Simulation summary

formula; symmetry; functional; energy above the hull (EAH) [meV atom⁻¹]; E_coh per atom [eV/atom]; crystallographic density Dx [g/cm3]
Cs2VOF5; I4mm; r2SCAN; 0.0; 4.55; 3.91